{"formula": "orthorhombic FeO4V", "sg": "Cmcm", "case": "+1.5% shear strain between [001] and [010]", "xc": "PET-OMat-S (machine-learned potential)", "remark": "not the ground state", "strain-induced change in total energy [meV/atom]": 0.479, "shear stress σ_s [GPa]": 0.824}